Calculated properties

Calculations on the point defect Ta(V) (site 2 of 3) in pentavanadium octasulfide (V₅S₈) [C2/m] (1 in 10) with DFT (r2SCAN) (remark: doubtful: the cells may be in different spin or electronic states, so their differences needn't come from the stated change) yield an atomic volume change ΔΩ/Ω0 of 5.393 %.
With DFT (r2SCAN), we obtain for the point defect Pb(Hf) (site 2 of 2) in Hf₃N₇Ti₄ [R-3m] (16.7% Pb) an atomic volume change ΔΩ/Ω0 of 6.059 %.
Calculations on the point defect Ir(Hg) in hexagonal mercuric oxide (16.7% Ir) with r2SCAN+rVV10 yield an atomic volume change ΔΩ/Ω0 of -9.595 %.